{"compound": "In₃GaS₆", "space_group": "R3", "system": "(0001) biaxial strain, ε = +1.5%", "method": "r²SCAN", "strain component in the direction normal to (0001) [%]": -1.267}